DFT results

| compound | case | functional | remark | result |
|---|---|---|---|---|
| electron-impact polar dissociation of LiCl gas to Cl⁻ + Li⁺ | - | ωB97M-V//ωB97X-D3(BJ) | not checked against measurements | thermochemical threshold energy at 0 K 6.60 eV |
| Al/F co-substituted tetragonal ZrO$_2$ of space group P42/nmc, with Al on 3.12% of cation sites and F on 1.56% of anion sites | σ = 0, single SQS configuration, Zr$_{31}$AlO$_{63}$F | HSE06 on r²SCAN+rVV10 geometries | not checked against measurements | highest filled level relative to the polar Pca21 phase's (aligned at the anions) -0.14 eV; lowest empty level relative to the polar Pca21 phase's (aligned at the anions) 0.02 eV |
| amorphous indium gallium zinc oxide with an atomic ratio of In:Ga:Zn = 3:1:2 | O atom (neighbours Zn at 1.99 Å (which has 4 O), In at 2.14 Å (5 O), In at 2.30 Å (5 O), In at 2.39 Å (4 O); 2.97 Å from the defect) at an O vacancy (charge 0; the missing O was bonded to 3 In and 1 Zn; nearest metals Zn at 1.5 Å, In at 2.0 Å, In at 2.4 Å, In at 2.7 Å and In at 3.4 Å) | LAK on r²SCAN geometries | such values missed their lab check; a learned potential made the glass; includes a lasting rearrangement of the glass | quadrupole coupling C_Q of ¹⁷O -0.29 MHz; field-gradient asymmetry η 0.82 |
| single interstitial Li atom in a-MgAl$_2$O$_4$ | charge state q = +1, arithmetic mean over cells | RPA on r²SCAN's orbitals | not checked against measurements; a learned potential made the glass; from 1 of 2 cells | change from r2SCAN in the barrier to migrate 10 Å from its lowest site 0.04 eV |